DFT results

DFT (r2SCAN) gives an added hydrogen atom in amorphous W2N (ensemble average over cells) (remark: not checked against measurements; the glass itself settled at a site, which makes this unsure; a learned potential made the glass) a zero-point correction to the solution energy at the most stable site (from H2 gas) of 0.11 eV and a zero-point correction to the activation energy of diffusion of -0.06 eV.
DFT (r2SCAN) gives an added oxygen atom in amorphous Ta75Si25 (ensemble average over cells) (remark: not checked against measurements; the glass itself settled at a site, which makes this unsure; a learned potential made the glass) a zero-point correction to the solution energy at the most stable site (from triplet O2 gas) of 0.04 eV and a zero-point correction to the activation energy of diffusion of -0.02 eV.